First-principles data

With DFT-r2SCAN, we obtain for a neutral Al vacancy (site 1 of 3) in Zn2InAl3O8 [P1] (28-atom host supercell) a total spin moment m_s of the cell of 3 μB and a maximum site-projected spin moment of 0.550 μB.
Calculations on Ge substituting for P in zinc-blende BP [F-43m] (1 in 27) with DFT-PBE (remark: doubtful: the moment doesn't fit the electron count, so bands are partly filled on this k-mesh) yield a total spin moment m_s of the cell of 0.608 μB and a maximum site-projected spin moment of 0.025 μB.
Calculations on a neutral Se-on-Pb antisite in rock-salt PbSe [Fm-3m] (32-atom cell) with TPSS (remark: doubtful) yield a total spin moment m_s of the cell of 0.235 μB and a maximum site-projected spin moment of 0.085 μB.
Calculations on a Sb dopant on a Sn site (site 1 of 3) in SnSiC2 [P3m1] (sublattice concentration 1/9) with DFT-HSE06 (remark: doubtful) yield a total spin moment m_s of the cell of 0.500 μB and a maximum site-projected spin moment of 0.010 μB.
With DFT-PBE, we obtain for a neutral H interstitial defect in diamond (carbon) (54-atom host supercell) (remark: doubtful) a total spin moment m_s of the cell of 0.926 μB.
Calculations on neutral antisite Bi on the Se sublattice (next to 3 Bi) in a sheet of BiSbSe3 (in-plane strain ε_xx = ε_yy = +1.5%, 35 atoms per cell) with RPBE (remark: doubtful) yield a total spin moment m_s of the cell of 0.346 μB and a maximum site-projected spin moment of 0.073 μB.
With DFT-PBE, we obtain for a Fe dopant on a Hf site in BaSrHf2O6 [Cmmm] (12.5% Fe doping) a total spin moment m_s of the cell of 4 μB and a maximum site-projected spin moment of 2.960 μB.
Calculations on Bi substituting for Ge in α-quartz GeO2 [P3221] (16.7% Bi) with DFT (LDA) yield a total spin moment m_s of the cell of 0.995 μB and a maximum site-projected spin moment of 0.185 μB.
With r2SCAN+D3(BJ), we obtain for a Ta dopant on a Zr site (site 1 of 2) in HfZr3O8 [I-42m] (sublattice concentration 1/12) a total spin moment m_s of the cell of 1 μB.
With DFT-r2SCAN, we obtain for a neutral F vacancy in zhangpeishanite (BaFCl) (24-atom host supercell) a total spin moment m_s of the cell of 0.999 μB and a maximum site-projected spin moment of 0.031 μB.
With DFT-PBE, we obtain for neutral antisite Nb on the Al sublattice in full-Heusler NbFe2Al (32-atom host supercell) (remark: doubtful: the moment doesn't fit the electron count, so bands are partly filled on this k-mesh) a total spin moment m_s of the cell of 1.777 μB and a maximum site-projected spin moment of 0.178 μB.
With PBE+D3, we obtain for a neutral Al vacancy in rhombohedral BiAlO3 [R3c] (40-atom cell) (remark: doubtful: the moment doesn't fit the electron count, so bands are partly filled on this k-mesh) a total spin moment m_s of the cell of 0.519 μB and a maximum site-projected spin moment of 0.028 μB.